Computed values

Formula & Space group & Theory & Shear modulus [GPa] & Young's modulus [GPa] \\
\hline
FeCo3S8 & R-3 & r2SCAN meta-GGA & 80 & 198 \\
YZr3Ir2 & Pmc21 & r2SCAN meta-GGA & 33 & 91 \\
Ga3Rh4Y & R-3m & r2SCAN meta-GGA & 55 & 148 \\
NiNdP2 & I-4m2 & r2SCAN meta-GGA & 81 & 199 \\